the gas-phase reaction CdI2 → CdI + I by PBE0-D3(BJ) → Cd-I bond length to the leaving ligand in the reactant 2.579 Å, sum of Wiberg-Mayer bond orders to the leaving ligand 0.57, reciprocal of the compliance constant of the bond that breaks 164 N/m, net Bader charge on the leaving group in the reactant -0.39 e, electronic dissociation energy with fragments kept at their geometries in the reactant 312 kJ mol⁻¹